| Crystal | Space group | Case | Theory | Density of states within about 0.2 eV of the Fermi level [states/eV per atom] |
|---|---|---|---|---|
| La$_2$Pt$_3$Ag$_3$ | No. 38 | (001) plane strained biaxially by +3.6% | r²SCAN+rVV10 | 0.473 |